Calculated properties

| crystal | symmetry | system | theory | remark | result | lab value |
|---|---|---|---|---|---|---|
| LaIrGa2 | Cmcm | - | optB86b-vdW | - | density of states N(E) averaged over approximately EF ± 0.2 eV 0.651 states/eV per atom | - |
| LuNi4Ga2Al | R-3m | +0.5% biaxial strain in the (10-10) plane | r2SCAN | - | density of states N(E) averaged over approximately EF ± 0.2 eV 0.444 states/eV per atom; strain-induced change in total energy 0.392 meV per atom; mean in-plane stress (negative in compression) 0.942 GPa | - |
| CaEuFe4Si4 | Cmmm | -1% biaxial strain in the (010) plane | PBEsol+SOC | - | density of states N(E) averaged over approximately EF ± 0.2 eV 1.315 states/eV per atom; highest spin moment of any atom 6.311 Bohr magnetons; magnitude of the largest atomic orbital magnetic moment 0.532 Bohr magnetons | - |
| Ga3AlBSb5 | R3m | - | r2SCAN | - | density of states N(E) averaged over approximately EF ± 0.2 eV 0.030 states/eV per atom; VRH shear modulus G 36.65 GPa; Young's modulus E in the Hill approximation 91.03 GPa; elastic constant C11 107.9 GPa; elastic constant C12 34.47 GPa; elastic constant C13 28.61 GPa | - |
| Mo4Cr | I4/m | - | TM | - | density of states N(E) averaged over approximately EF ± 0.2 eV 0.663 states/eV per atom | - |
| Mg4In3Sn | P4/mmm | on the lattice of Mg4In3Ga | AM05 | doubtful | density of states N(E) averaged over approximately EF ± 0.2 eV 0.395 states/eV per atom | - |
| Co4RuNi | P-6m2 | - | r2SCAN | - | density of states N(E) averaged over approximately EF ± 0.2 eV 0.772 states/eV per atom; spin polarisation of the electronic states near the Fermi level -39.78 %; VRH shear modulus G 96.17 GPa; Young's modulus E in the Hill approximation 253.4 GPa; elastic constant C11 367.6 GPa; elastic constant C12 210.2 GPa | - |
| URuIn5 | P4/mmm | - | HSE06 | not the ground state | density of states N(E) averaged over approximately EF ± 0.2 eV 0.319 states/eV per atom; spin polarisation of the electronic states near the Fermi level -2.45 %; highest spin moment of any atom 2.579 Bohr magnetons | - |
| NiAg | Pmma | - | r2SCAN | - | density of states N(E) averaged over approximately EF ± 0.2 eV 0.963 states/eV per atom; Fermi-surface average of vF 3.109 10⁵ m/s; spin polarisation of the electronic states near the Fermi level -65.80 %; highest spin moment of any atom 0.594 Bohr magnetons | - |
| B2 CoFe | Pm-3m | +1.6% uniaxial strain along [001] | PBEsol+SOC | - | density of states N(E) averaged over approximately EF ± 0.2 eV 0.824 states/eV per atom; highest spin moment of any atom 2.715 Bohr magnetons; magnitude of the largest atomic orbital magnetic moment 0.066 Bohr magnetons | unstrained CoFe (Pm-3m): ordered moment 2.9 μB (for Fe) |
| SrPdSb3 | I4mm | - | PBEsol | - | density of states N(E) averaged over approximately EF ± 0.2 eV 0.406 states/eV per atom; VRH shear modulus G 12.83 GPa; Young's modulus E in the Hill approximation 36.13 GPa; elastic constant C11 87.64 GPa; elastic constant C12 66.06 GPa; elastic constant C13 49.07 GPa | - |
| YRu3B2 | P6/mmm | - | PBEsol | - | density of states N(E) averaged over approximately EF ± 0.2 eV 0.631 states/eV per atom | - |
| Sc4AuAg2Cd | R-3m | +3% uniaxial strain along [0001] | SCAN | - | density of states N(E) averaged over approximately EF ± 0.2 eV 0.673 states/eV per atom | - |
| GdHgGa | P63/mmc | +2% uniaxial strain along [1-100] | r2SCAN | - | density of states N(E) averaged over approximately EF ± 0.2 eV 0.362 states/eV per atom; spin polarisation of the electronic states near the Fermi level 0.88 %; highest spin moment of any atom 6.954 Bohr magnetons | - |
| ScRhSnAl4 | P4/mmm | +1% biaxial strain in the (100) plane | rev-vdW-DF2 | - | density of states N(E) averaged over approximately EF ± 0.2 eV 0.357 states/eV per atom | - |
| Pt3HgIn2 | P4/mmm | +4.5% biaxial strain in the (001) plane | LDA | - | density of states N(E) averaged over approximately EF ± 0.2 eV 0.429 states/eV per atom | - |